DFT results

With SCAN, we obtain for In$_{4}$PN$_{3}$ (P$\bar{4}$3m, cubic) (remark: doubtful: it includes the strain energy of another functional's geometry) an excess enthalpy over a mechanical mixture of F$\bar{4}$3m InP and F$\bar{4}$3m InN of 132.5 meV atom⁻¹. With SCAN, we obtain for In4P3N (P-43m) (remark: doubtful: it includes the strain energy of another functional's geometry) an excess enthalpy over a mechanical mixture of F$\bar{4}$3m InP and F$\bar{4}$3m InN of 106.2 meV atom⁻¹.